Calculated properties

Task: estimate the DD-PBE0 on HSE06 geometries result for N on O's site next to N on O's site in anatase TiO2 [I41/amd] (charge +1, spin 1/2, about Cs symmetry, nucleus: Ti with 4 O at 1.84 to 1.93 Å and 2 N at 1.90 to 2.23 Å, 2.23 Å from the atom with the most spin) (remark: hardly checked against measurements for such a metal; this charge is never the stable one; much of the isotropic part may be the PAW potential's error; the orbital term is left out, and may be large).
Answer: isotropic ⁴⁷Ti hyperfine coupling a 2.70 MHz